| compound | system | method | remark | result |
|---|---|---|---|---|
| gaseous NO2 | name: nitrogen dioxide | B2GP-PLYP-D3(BJ)//ωB97X-D3(BJ) | not checked against measurements | vertical ionization energy 11.11 eV; adiabatic IE 9.52 eV; EA_vert 1.21 eV; anion vertical detachment energy 2.71 eV |
| gaseous Ru(allyl)I(CO) | name: (allyl)(carbonyl)iodoruthenium | ωB97M-V//ωB97X-D3(BJ) | not checked against measurements | vertical ionization energy 8.34 eV; adiabatic IE 7.99 eV; electron affinity E(optimized neutral) − E(optimized anion) 2.00 eV |
| gaseous GeEt4 | name: tetraethylgermane | ωB97M-V//ωB97X-D3(BJ) | not checked against measurements | vertical ionization energy 9.30 eV; adiabatic IE 8.33 eV |
| gaseous SiCl3(OSiH3) | name: trichloro(siloxy)silane | ωB97M-V//ωB97X-D3(BJ) | not checked against measurements | vertical ionization energy 11.65 eV; adiabatic IE 10.66 eV; electron affinity E(optimized neutral) − E(optimized anion) 0.45 eV; anion vertical detachment energy 2.75 eV |
| gaseous InMe(vinyl) | name: methyl(vinyl)indium | B2GP-PLYP-D3(BJ)//ωB97X-D3(BJ) | not checked against measurements | vertical ionization energy 6.91 eV; adiabatic IE 5.85 eV; EA_vert 0.91 eV; electron affinity E(optimized neutral) − E(optimized anion) 1.39 eV; anion vertical detachment energy 1.67 eV |
| gaseous ScI2 | name: scandium diiodide | r2SCAN-D4//ωB97X-D3(BJ) | not checked against measurements | vertical ionization energy 7.06 eV; adiabatic IE 6.70 eV; electron affinity E(optimized neutral) − E(optimized anion) 1.75 eV |
| gaseous InMe(CF3) | name: methyl(trifluoromethyl)indium | r2SCAN-D4//ωB97X-D3(BJ) | not checked against measurements | vertical ionization energy 7.81 eV; adiabatic IE 6.80 eV; EA_vert 1.40 eV; electron affinity E(optimized neutral) − E(optimized anion) 1.96 eV; anion vertical detachment energy 2.23 eV |
| gaseous RuI3 | name: ruthenium triiodide | B2GP-PLYP-D3(BJ)//ωB97X-D3(BJ) | not checked against measurements | vertical ionization energy 8.09 eV; electron affinity E(optimized neutral) − E(optimized anion) 3.56 eV |